Formula & System & Theory & Remark & Result \\
\hline
gaseous FeBr(CO)4⁺ & singlet, cation of: bromotetracarbonyliron & ωB97M-V//ωB97X-D3(BJ) & a ground state's spin is unsure & singlet–quintet electronic energy gap (E$_{quintet}$ − E$_{singlet}$) 0.13 eV; singlet–triplet electronic energy gap (E$_{T}$ − E$_{S}$) 0.25 eV \\
gaseous CoH2F & name: fluorodihydridocobalt & ωB97M-V//ωB97X-D3(BJ) & a ground state's spin is unsure; a species has a lower, rearranged form & singlet–quintet electronic energy gap (E$_{quintet}$ − E$_{singlet}$) 0.11 eV \\
gaseous FeCl2(CO)4 & name: tetracarbonyldichloroiron & B2GP-PLYP-D3(BJ)//ωB97X-D3(BJ) & - & singlet–quintet electronic energy gap (E$_{quintet}$ − E$_{singlet}$) 0.80 eV \\
gaseous MnCl(CO)3 & name: tricarbonylchloromanganese & ωB97M-V//ωB97X-D3(BJ) & - & singlet–quintet electronic energy gap (E$_{quintet}$ − E$_{singlet}$) 0.25 eV; singlet–triplet electronic energy gap (E$_{T}$ − E$_{S}$) 0.47 eV \\
gaseous RuCl4 & name: ruthenium tetrachloride & B2GP-PLYP-D3(BJ)//ωB97X-D3(BJ) & a ground state's spin is unsure & singlet–quintet electronic energy gap (E$_{quintet}$ − E$_{singlet}$) 0.27 eV; singlet–triplet electronic energy gap (E$_{T}$ − E$_{S}$) 0.33 eV \\
gaseous OsI4 & name: osmium tetraiodide & PBE0-D3(BJ)//ωB97X-D3(BJ) & - & singlet–quintet electronic energy gap (E$_{quintet}$ − E$_{singlet}$) 0.18 eV; singlet–triplet electronic energy gap (E$_{T}$ − E$_{S}$) 0.29 eV \\
gaseous Mn(EtCp)2⁻ & singlet, anion of: bis(ethylcyclopentadienyl)manganese & ωB97M-V//ωB97X-D3(BJ) & - & singlet–quintet electronic energy gap (E$_{quintet}$ − E$_{singlet}$) 0.58 eV \\
gaseous RuO(OH)⁻ & singlet, anion of: hydroxooxoruthenium & r²SCAN-D4//ωB97X-D3(BJ) & a ground state's spin is unsure & singlet–quintet electronic energy gap (E$_{quintet}$ − E$_{singlet}$) 0.03 eV; singlet–triplet electronic energy gap (E$_{T}$ − E$_{S}$) -0.08 eV \\
gaseous FeF2(CO)4 & name: tetracarbonyldifluoroiron & ωB97M-V//ωB97X-D3(BJ) & a ground state's spin is unsure & singlet–quintet electronic energy gap (E$_{quintet}$ − E$_{singlet}$) -0.15 eV \\